Calculated properties

Within HSE, Ga2Al4O9 [P-3c1] is found to have a calculated band gap of 6.67 eV.
Within r²SCAN, the (01-15) facet of Ba3Si6O12N2 [R-3] is found to have a surface energy γ of 0.97 J m⁻².
Hf6Rh7Al16 [Fm-3m] was studied in r²SCAN, where its mean atomic volume equals 15.7 Å³/atom.
ThP2O7 [P21] was studied in r²SCAN, where its mean atomic volume equals 17.3 Å³/atom.
Pt3Se2S4 [P3m1] was studied in r2SCAN+rVV10, where its modulus of rigidity equals 33 GPa and its Young modulus equals 82 GPa.
Within r2SCAN+rVV10, GeSi4As [R-3m] is found to have a modulus of rigidity of 52 GPa and a Young modulus of 126 GPa.
Within r2SCANh, Y4Ta12O35S [Cm] is found to have a ΔEf of -3.25 eV per atom.
The (10-14) facet of Th2CN [R-3m] was studied in r2SCAN+rVV10, where its work function Φ equals 1.91 eV.
Within r²SCAN, ZrN [P63/mmc] (rich: N) is found to have a γ (most stable face and termination, N-rich limit) of 1.78 J m⁻² and a work function of the most stable termination of the lowest-energy surface in the N-rich limit of 3.58 eV.
Within GGA-PBEsol, Ti5W4Al2B4C5 [P63/mmc] is found to have a net spin moment of 0.00 μ_B/atom.
Within r²SCAN, cation-ordered rock salt Li3NbO4 is found to have a ΔEf of -2.63 eV per atom.
Sc7PtSb3Te3 [R3] was studied in r²SCAN, where its modulus of rigidity equals 37 GPa and its Young modulus equals 94 GPa.